First-principles data

r2SCAN gives AgAu2 [C2/m] a lowest zone-center optical phonon frequency (negative if imaginary) of 66.91 cm⁻¹.
HSE06 predicts that tetragonal ordered Ir3Si0.5Ge0.5 [I-42m, tetragonal] (uniaxial strain ∥ [001]: +0.75%) has a calculated band gap Eg of 0.00 eV.